Calculated properties

DFT-r2SCAN run on cubic IrSi2 (Fm-3m, no. 225) finished: resistivity at 300 K = 16.7 μΩ cm
DFT-PBEsol run on Nb4RuMo3 (P4/mmm) finished: resistivity at 300 K = 10.5 μΩ cm
DFT-r2SCAN run on tetragonal OsO2 (P4_2/mnm, no. 136), sheared by +3.6% between the [110] and [001] axes finished: resistivity at 300 K = 20.3 μΩ cm [expt.: unstrained OsO2 (P42/mnm): resistivity 60 μΩ cm (single crystal, 300 K, approximate value)]
DFT-PBEsol run on hexagonal YRh (P6_3/mmc, no. 194) finished: resistivity at 300 K = 17.5 μΩ cm
DFT-r2SCAN run on Zr3BN (R-3), on the lattice of Zr3CN finished: resistivity at 300 K = 96.9 μΩ cm
DFT-PBEsol run on trigonal Ga2InSb2 (P-3m1, no. 164) finished: resistivity at 300 K = 34.7 μΩ cm
DFT-PBEsol run on monoclinic TiMo5 (C2/m, no. 12) finished: resistivity at 300 K = 6.6 μΩ cm
DFT-r2SCAN run on Sc3InB4 (Pmmm) finished: resistivity at 300 K = 19.7 μΩ cm
DFT-PBEsol run on trigonal LaAl2B2 (P-3m1, no. 164), in the LaAl2C2 lattice finished: resistivity at 300 K = 17.2 μΩ cm
DFT-PBEsol run on MgAl2B6 (P6/mmm) finished: resistivity at 300 K = 2.7 μΩ cm
DFT-PBEsol run on ZrTa2Mo (P4/mmm) finished: resistivity at 300 K = 26.5 μΩ cm
DFT-PBEsol run on hexagonal Al5Zn (P-6m2, no. 187) finished: resistivity at 300 K = 4.7 μΩ cm
DFT-PBEsol run on tetragonal MgZrIn6 (P4/mmm, no. 123) finished: resistivity at 300 K = 23.2 μΩ cm
DFT-PBEsol run on TiNiSi (P4/nmm), on the lattice of ZrNiSi finished: resistivity at 300 K = 47.6 μΩ cm
DFT-r2SCAN run on hexagonal ScTaB4 (P6/mmm, no. 191) finished: resistivity at 300 K = 7.5 μΩ cm
DFT-r2SCAN run on orthorhombic CoNiB2 (Amm2, no. 38) finished: resistivity at 300 K = 15.0 μΩ cm